Computed values

At the PBEsol ΔSCF on r2SCAN geometries level, a N–vacancy defect pair (N(P)–Vac(P)) in 3C-GaP (charge +1, atom: P with 4 Ga at 2.34 to 2.40 Å, 3.8 Å from the defect) (remark: such values missed their lab check, which had only other elements; one k-point can split like atoms by about 0.3 eV) shows a P 2p core-level shift relative to the perfect crystal of 0.44 eV.